First-principles data

compound	space group	method	bulk modulus [GPa]
XeN2O4F2	P-1	rVV10	13